DFT results

According to PBEsol + Kubo-Greenwood, a random distribution of Ni on the Ru sublattice of ruthenium (P63/mmc) (defect-to-lattice-site ratio 12.0:100, frozen ions, orientationally averaged) has a residual electrical resistivity of 29.1 uOhm cm and a ratio of residual resistivity ρ_0 to defect content of 2.4 μΩ cm per % of sites.